Simulation summary

| Formula | Symmetry | Case | Functional | Remark | Density of electronic states g(E) within roughly 0.4 eV on either side of the Fermi level [states/eV per atom] | Spin polarisation near the Fermi level [%] | Total spin magnetic moment of the cell [μB] | Largest atomic spin magnetic moment [μB] |
|---|---|---|---|---|---|---|---|---|
| tetragonal CrNi6Sb | P4/mmm | Fe at the Ni position (Fe_Ni) (next to 2 Cr, 8 Ni and 2 Sb), 1/24 substitution | GGA-PBEsol | doubtful | 1.022 | 33.32 | 7.415 | 1.911 |